- GdDyCu2O2S2 in P4mm: HSE06 (remark: 4f levels left out) theoretical least direct gap 2.72 eV